DFT results

| Formula | Case | Theory | Remark | log10 k<sub>fwd</sub> (s⁻¹ per site, unit coverages) at 200 °C | log10 k<sub>fwd</sub> (s⁻¹ per site, unit coverages) at 300 °C | log10 k<sub>fwd</sub> (s⁻¹ per site, unit coverages) at 400 °C |
|---|---|---|---|---|---|---|
| reaction Ir(MeCp)(chd)* + O* → Ir(chd)* + cyclo[C(CH3)(O)CHCHCHCH]* on Ir(111) precovered with 7.4 O per nm² | 1.61 nm² cell, chd: 1,3-cyclohexadiene | harmonic transition-state theory on rev-vdW-DF2 | this method missed its lab check on clean surfaces' barriers; an adsorbed state may be short-lived; the path may rise further; only an estimate, as no saddle converged; may be too fast, as any rise to the separated fragments isn't counted | -8.0 | -4.1 | -1.4 |